DFT-r2SCAN predicts that tin hopping between interstitial positions in diamond-cubic Ge (Fd-3m) (path: the lowest for long-range travel, charge +2) has an activation energy for migration of 1.29 eV. RPBE predicts that Si on Ir's site paired with one Ir vacancy in IrSi (Pnma) (remark: the same calculation in r2SCAN missed its lab check on diffusion in compounds; the perfect crystal would probably distort at 0 K; a lower path may exist; the crystal distorts easily, so it may depend on the cell) has an E_m (∥ a) of 2.92 eV, an E_m along b of 2.16 eV, a migration energy along b, referenced to the lowest-energy metastable state on the migration path of 1.71 eV and an activation energy for migration along [001] of 2.78 eV. RPBE gives Si vacancy in YSi (Cmcm) (remark: the same calculation in r2SCAN missed its lab check on diffusion in compounds; a lower path may exist) an E_m (∥ a) of 3.87 eV, a sum of defect formation energy and migration barrier along a, stoichiometric crystal at 300 °C of 5.80 eV, an E_m along b of 3.99 eV and an activation energy for diffusion along b (formation + migration), stoichiometric crystal at 300 °C of 5.91 eV. HSE06 on r2SCAN geometries gives nickel hopping between interstitial positions in molybdenum carbide (Mo2C) (Pbcn) (setting with a shortest and b longest) (remark: not checked against measurements; a hybrid on so coarse a k-mesh is unreliable in a metal) a migration energy in the (010) plane of 1.45 eV. RPBE on r2SCAN geometries predicts that vacancy-assisted palladium migration in intermetallic NiAl (Pm-3m) (replacing nickel, with a nickel-site vacancy as its partner) (remark: not checked against measurements; an upper bound; activation energies built on it missed their lab check) has a 3D migration barrier of 2.37 eV and a peak energy of the highest impurity–vacancy exchange step, measured from the most strongly bound impurity–vacancy pair of 2.21 eV. DFT-PBEsol predicts that Vac(Ga)-mediated Sc(Ga) diffusion in beta-Ga2O3 (C2/m) (path: the lowest for long-range travel along one line, charge -3) (remark: depends on the cell's size; not checked against measurements) has an activation energy for migration of 1.95 eV. RPBE on r2SCAN geometries predicts that vacancy-assisted silver migration in Ir (Fm-3m) (replacing iridium, with an iridium-site vacancy as its partner) (remark: not checked against measurements) has a 3D migration barrier of 2.37 eV, a peak energy of the highest impurity–vacancy exchange step, measured from the most strongly bound impurity–vacancy pair of 0.97 eV and an impurity–vacancy binding energy (positive if attractive) of 0.18 eV. DFT-r2SCAN gives ruthenium hopping between interstitial positions in tantalum nitride (Ta4N3) (I4/mmm) (ordered alloy) (remark: not checked against measurements; a lower path may be missing) a migration energy in the (001) plane of 2.91 eV, a 3D migration barrier of 3.24 eV and a solution energy at the highest saddle point, relative to bulk Ru of 8.96 eV. optB86b-vdW on r2SCAN geometries gives tungsten hopping between interstitial positions in niobium nitride (NbN) (P-6m2) (remark: not checked against measurements; a lower path may be missing) a migration energy along [001] of 2.10 eV, a 3D migration barrier of 2.55 eV and a solution energy at the highest saddle point, relative to bulk W of 14.35 eV. DFT-HSE06 gives Mg migration by the interstitial mechanism in zinc-blende InP (F-43m) (path: the lowest for long-range travel, charge +2) an activation energy for migration of 1.03 eV. DFT-r2SCAN predicts that diffusion of the Al self-interstitial along the Σ3 (111)[1-10] symmetric tilt grain boundary in CsCl-type IrAl (remark: not checked against measurements; the defect's lowest form includes an antisite, and might come apart) has a migration barrier along [1-10] of 1.01 eV, a migration barrier along [11-2] of 1.01 eV, a migration barrier along the easiest direction, referenced to bulk of 0.42 eV and a migration barrier in the easiest direction minus the bulk's, plus the segregation energy of -7.96 eV. RPBE gives diffusion of the Al self-interstitial in bulk CsCl-type RuAl (remark: not checked against measurements; the defect's lowest form includes an antisite, and might come apart; a path might leave an antisite behind) a diffusion barrier of 0.38 eV.